First-principles data

Crystal & Symmetry & Case & Method & Remark & Result \\
\hline
zinc blende gallium monoarsenide & F$\bar{4}$3m, no. 216 & biaxially strained by -3% in the (111) plane & bond-order (force field) & - & E$_{strain}$ 20.74 meV per atom; mean biaxial stress (tension positive) -5.021 GPa \\
wurtzite boron nitride & - & biaxially strained by +1.6% in the (11$\bar{2}$0) plane & PET-OMat-S (machine-learned potential) & - & E$_{strain}$ 8.979 meV per atom; mean biaxial stress (tension positive) 14.61 GPa \\
2H-metallic silver & - & +3% uniaxial deformation along [1$\bar{1}$00] & CHGNet 0.3.0 (machine-learned potential) & - & E$_{strain}$ 2.514 meV per atom; σ (uniaxial, tension positive) 1.496 GPa \\
AlBNAs & R3m, no. 160 & biaxially strained by +2.4% in the (10$\bar{1}$0) plane & PBEsol+D3 & - & E$_{strain}$ 15.44 meV per atom; mean biaxial stress (tension positive) 8.210 GPa \\
face-centered cubic iridium & - & biaxially strained by +1.5% in the (001) plane & PET-MAD-S 1.6 (machine-learned potential) & - & E$_{strain}$ 10.02 meV per atom; mean biaxial stress (tension positive) 7.441 GPa \\
WC-type molybdenum monophosphide & - & +0.75% uniaxial deformation along [1$\bar{1}$00] & PET-OMAD-S (machine-learned potential) & - & E$_{strain}$ 0.504 meV per atom; σ (uniaxial, tension positive) 1.519 GPa \\
rock salt lead monoselenide & - & (111) in-plane biaxial strain of -1.5%, no out-of-plane cell relaxation & SCAN & - & E$_{strain}$ 5.250 meV per atom; mean biaxial stress (tension positive) -1.936 GPa \\
Ca3PCl3 & Pm-3m & +3% biaxial strain in the (001) plane, other dimensions held & GGA-PBEsol & - & E$_{strain}$ 14.26 meV per atom; mean biaxial stress (tension positive) 2.905 GPa \\
ZrO2 & P42/nmc & +2% uniaxial strain along [110] & PET-OMat-S (machine-learned potential) & - & E$_{strain}$ 5.397 meV per atom; σ (uniaxial, tension positive) 7.482 GPa \\
KO$_{3}$Br & R3m, no. 160 & biaxially strained by +3.6% in the (0001) plane & PET-OMat-S (machine-learned potential) & doubtful: it relaxed to a cell whose proportions differ from the given one's by over 8% & E$_{strain}$ 5.285 meV per atom; mean biaxial stress (tension positive) 1.166 GPa \\
zinc aluminate spinel & Fd$\bar{3}$m, no. 227 & +0.8% uniaxial deformation along [001] & LDA & - & E$_{strain}$ 0.359 meV per atom; σ (uniaxial, tension positive) 1.563 GPa \\
Mg3Sb2 & P-3m1 & -1.5% biaxial strain in the (0001) plane & r²SCAN & - & E$_{strain}$ 4.299 meV per atom; mean biaxial stress (tension positive) -1.789 GPa \\
hcp Y & P63/mmc & +1.5% biaxial strain in the (11-20) plane & MEAM (force field) & - & E$_{strain}$ 3.802 meV per atom; mean biaxial stress (tension positive) 1.212 GPa \\
LiBaF3 & Pm-3m & +3% uniaxial strain along [001], other dimensions held & GGA-PBEsol & - & E$_{strain}$ 3.658 meV per atom; σ (uniaxial, tension positive) 3.803 GPa \\
graphite (carbon) & P6$_{3}$/mmc, no. 194 & biaxially strained by +1% in the (0001) plane & r²SCAN+rVV10 & - & E$_{strain}$ 6.413 meV per atom; mean biaxial stress (tension positive) 12.33 GPa \\
KTaO3 & Pm-3m & -1% biaxial strain in the (001) plane & PW91 & - & E$_{strain}$ 4.114 meV per atom; mean biaxial stress (tension positive) -4.981 GPa \\
MgGeN2 & P3m1 & -1.5% biaxial strain in the (0001) plane & r²SCAN & - & E$_{strain}$ 6.304 meV per atom; mean biaxial stress (tension positive) -5.550 GPa \\
rock salt titanium(IV) carbide & - & -1% uniaxial deformation along [111] & PET-MAD-S 1.6 (machine-learned potential) & - & E$_{strain}$ 1.346 meV per atom; σ (uniaxial, tension positive) -4.135 GPa \\
α-aluminum trihydride & - & biaxially strained by -0.75% in the (0001) plane & PET-OMat-S (machine-learned potential) & - & E$_{strain}$ 0.156 meV per atom; mean biaxial stress (tension positive) -0.382 GPa \\
wurtzite zinc telluride & P6$_{3}$mc, no. 186 & (0001) in-plane biaxial strain of -3.6%, no out-of-plane cell relaxation & GGA-PBEsol & - & E$_{strain}$ 30.75 meV per atom; mean biaxial stress (tension positive) -5.146 GPa \\
SiSn & P6$_{3}$mc, no. 186 & biaxially strained by +2.25% in the (0001) plane & AM05 & - & E$_{strain}$ 10.75 meV per atom; mean biaxial stress (tension positive) 2.750 GPa \\
Si$_{2}$GeSn & P$\bar{4}$m2, no. 115 & biaxially strained by +2% in the (001) plane & WC & - & E$_{strain}$ 7.055 meV per atom; mean biaxial stress (tension positive) 2.182 GPa \\
hexagonal dilithium peroxide & - & biaxially strained by +3% in the (11$\bar{2}$0) plane & AM05 & - & E$_{strain}$ 6.443 meV per atom; mean biaxial stress (tension positive) 4.050 GPa \\
zinc blende aluminum monophosphide & F$\bar{4}$3m, no. 216 & biaxially strained by -3% in the (001) plane & PET-MAD-S 1.6 (machine-learned potential) & - & E$_{strain}$ 15.58 meV per atom; mean biaxial stress (tension positive) -4.233 GPa \\
SrGaGeH & P3m1 & +1% biaxial strain in the (0001) plane & PET-OMAD-S+D3(BJ) (machine-learned potential) & - & E$_{strain}$ 1.584 meV per atom; mean biaxial stress (tension positive) 1.415 GPa \\
InAlO$_{3}$ & R3m, no. 160 & biaxially strained by -1.2% in the (0001) plane & PW91 & - & E$_{strain}$ 3.391 meV per atom; mean biaxial stress (tension positive) -4.082 GPa \\
Ti2AlC MAX phase & P63/mmc & +3% biaxial strain in the (0001) plane & CHGNet 0.3.0 (machine-learned potential) & - & E$_{strain}$ 13.69 meV per atom; mean biaxial stress (tension positive) 5.051 GPa \\
trilithium antimonide & Fm$\bar{3}$m, no. 225 & biaxially strained by -1.6% in the (001) plane & CHGNet 0.3.0 (machine-learned potential) & - & E$_{strain}$ -0.837 meV per atom; mean biaxial stress (tension positive) 0.395 GPa \\
Al$_{2}$PSb & P$\bar{4}$m2, no. 115 & uniaxial [110] strain of +2.4%, laterally clamped & PBEsol+D3(BJ) & - & E$_{strain}$ 4.260 meV per atom; σ (uniaxial, tension positive) 2.481 GPa \\
zinc blende aluminium arsenide & - & biaxially strained by -0.75% in the (110) plane & r²SCAN+D3(BJ) & - & E$_{strain}$ 1.360 meV per atom; mean biaxial stress (tension positive) -1.259 GPa \\
AuIn2 & Fm-3m & -2% uniaxial strain along [110] & PET-MAD-S 1.6 (machine-learned potential) & - & E$_{strain}$ 1.368 meV per atom; σ (uniaxial, tension positive) -0.875 GPa \\
zinc blende aluminium antimonide & - & biaxially strained by +3% in the (110) plane & PET-MAD-S 1.6 (machine-learned potential) & - & E$_{strain}$ 16.67 meV per atom; mean biaxial stress (tension positive) 2.991 GPa \\